Simulation summary

Q: What does TASK give for interstitial H near the interface of SiO2 on Si(001) (1.2 Å into the Si from interface 1, bonded to 2 Si at charge +1, bonded to 1 Si at charge -1) (remark: one site in one model; shallow levels aren't counted)?
A: The stable charge state q for EF = EV (Si) is 1 e and the stable charge q with the Fermi energy at the bottom of the Si conduction band is -1 e.